DFT results

1. vacuum-separated ZrO2 (100) slab containing 6 cation planes and constructed from the cubic structure (space group Fm-3m), with 2 adsorbed H2O per face in a 26 Å² surface unit cell: one-shot HSE06 on r2SCAN+rVV10 orbitals and geometries (remark: not checked against measurements; the film left that phase as it relaxed, and what it became depends on the search) surface excess energy per unit area relative to the parent crystal and gaseous H2O at 0 K, averaged over both sides -0.318 J m⁻², E − E_ref (ref.: bulk monoclinic P21/c with isolated H2O at 0 K) 89.0 meV per cation
2. unsupported 8-cation-layer (101) slab cleaved from ferroelectric o-HfO2 (Pca21), polar axis along c, 3 HF adsorbed on each surface per 36 Å² cell: LDA on r2SCAN+rVV10 geometries (remark: not checked against measurements; includes the effect of the field from its faces' net charge; it may have no barrier to the lower form; only metastable) surface excess energy per unit area relative to the parent crystal and gaseous HF at 0 K, averaged over both sides -0.729 J m⁻², E − E_ref (ref.: bulk monoclinic P21/c with isolated HF at 0 K) -158.4 meV per cation
3. unsupported (110) nanosheet comprising 2 cationic layers of t-Hf0.5Zr0.5O2 (P42/nmc), hkl referred to a 3.6×3.6×5.2 Å cell, Hf/Zr alternating planes, in-plane cell optimized but areas taken as cut, clean surfaces: HSE06 on r2SCAN+rVV10 geometries (remark: not checked against measurements; the film left that phase as it relaxed, and what it became depends on the search) surface excess energy per unit area relative to the parent crystal, averaged over both sides 0.573 J m⁻², energy with respect to the bulk monoclinic (P21/c) phase 593.6 meV per cation, magnitude of the vacuum-level step across the film 0.00 eV
4. a free-standing (0001) film of 6 cation layers cut from wurtzite (P63mc) GaN, 2×2 cell, with 4 × (OH⁻ added on the positive face and H⁺ added on the negative face) per 35 Å² cell: LDA on r2SCAN+rVV10 geometries (remark: not checked against measurements; the relaxation didn't fully converge; unsure, as the film's gap is nearly or fully closed in r2SCAN+rVV10; includes the effect of the field from its faces' net charge) surface excess energy per unit area relative to the parent crystal and gaseous H2O at 0 K, averaged over both sides 0.032 J m⁻², E_rel (refs. bulk P63mc WZ and free H2O, 0 K) 5.8 meV per cation, E_ads per charge pair put on the faces of the bare film by taking up H2O (negative if favourable) -3.498 eV